* trigonal CdZnS$_2$ (P3m1, No. 156), Sb dopant on a Zn site (Sb$_{\mathrm{Zn}}$) (site 1 of 2), 1 out of 8: GGA-PBE (remark: doubtful: it includes the strain energy of another functional's geometry) substitution energy E$_{sub}$ 3.12 eV
* TaMoSe4, As substituting for Se (next to 1 Mo and 2 Ta) in a sheet, 1 in 24: r²SCAN (remark: doubtful: it includes the strain energy of another functional's geometry) substitution energy E$_{sub}$ 1.74 eV
* monoclinic Ge$_2$SiN$_4$ (Pm, No. 6), C dopant on a N site (C$_{\mathrm{N}}$) (site 4 of 8), 1 out of 16: MACE-MPA-0 (machine-learned potential) substitution energy E$_{sub}$ 2.57 eV
* monoclinic Zr$_5$Al$_2$C$_3$ (C2/m, No. 12), W dopant on a Zr site (W$_{\mathrm{Zr}}$) (site 3 of 3), 1 out of 15: GGA-PBE (remark: doubtful: it includes the strain energy of another functional's geometry) substitution energy E$_{sub}$ 0.95 eV
* trigonal SnTiS$_4$ (P-3m1, No. 164), vanadium dopant on a Ti site, 1 out of 4: PBE+D3(BJ) substitution energy E$_{sub}$ 1.76 eV
* tetragonal WMoO$_6$ (P4mm, No. 99), vanadium dopant on a Mo site, 1 out of 4: GGA-PBE substitution energy E$_{sub}$ 0.67 eV
* cubic Si$_3$As$_4$ (P-43m, No. 215), S dopant on an As site (S$_{\mathrm{As}}$), 1 out of 16: MACE-MPA-0 (machine-learned potential) substitution energy E$_{sub}$ -0.25 eV
* orthorhombic NaIO$_2$F$_2$ (Cmcm, No. 63), Cd dopant on a Na site (Cd$_{\mathrm{Na}}$), 1 out of 4: r²SCAN (remark: doubtful) substitution energy E$_{sub}$ 3.25 eV
* hexagonal InTe (P6$_3$/mmc, No. 194), As dopant on a Te site (As$_{\mathrm{Te}}$), 1 out of 16: r2SCAN+D3(BJ) (remark: doubtful) substitution energy E$_{sub}$ 1.02 eV
* monoclinic NbW$_3$Te$_8$ (Pm, No. 6), vanadium dopant on a Nb site, 1 out of 4: MACE-MPA-0 (machine-learned potential) (remark: doubtful: it includes the strain energy of another functional's geometry) substitution energy E$_{sub}$ 0.48 eV
* K2PtC2 (P-3m1), Cu substituting for Pt, 1 in 6: r²SCAN (remark: doubtful) substitution energy E$_{sub}$ 1.67 eV
* 2H-TaS$_2$ (P6$_3$/mmc, No. 194), Bi dopant on a S site (Bi$_{\mathrm{S}}$), 1 out of 16: MACE-MPA-0 (machine-learned potential) (remark: doubtful: it includes the strain energy of another functional's geometry) substitution energy E$_{sub}$ 1.24 eV